Q: What does a learned potential, Reuss's bound at 300 K, on a structure that the potential relaxed and DFT didn't give for TiNi4H (space group Cmmm, no. 65)?
A: The KR (300 K, MLIP) is 182.5 GPa.

Q: What does DFT (r2SCAN) give for Sc4TaN5 (space group C2/m, no. 12)?
A: The average volume per atom is 11.1 A^3/atom.